BaPt₃ in R3̄m, rhombohedral
functional: GGA-PBEsol
ΔHf: -0.57 eV atom⁻¹

CuLu₃O₆ in P1̄, triclinic
functional: LDA
remark: doubtful: it includes the strain energy of another functional's geometry
ΔHf: -3.15 eV atom⁻¹

Ba2PtH4 in I4/mmm
functional: GGA-PBEsol
ΔHf: -0.61 eV atom⁻¹

Al₄PSb₄Sc in I4̄, tetragonal
functional: GGA-PBEsol
ΔHf: -0.21 eV atom⁻¹

CCaNNi in P4/nmm, tetragonal
functional: r²SCAN
ΔHf: -0.61 eV atom⁻¹

CaScB4 in P6/mmm
functional: RPA@r2SCAN
ΔHf: -0.53 eV atom⁻¹

Ga₅InN₅Sb in P3m1, trigonal
functional: GGA-PBEsol
ΔHf: -0.26 eV atom⁻¹

As₃Ga₄InP₂ in R3m, rhombohedral
functional: LDA
remark: doubtful: it includes the strain energy of another functional's geometry
ΔHf: -0.31 eV atom⁻¹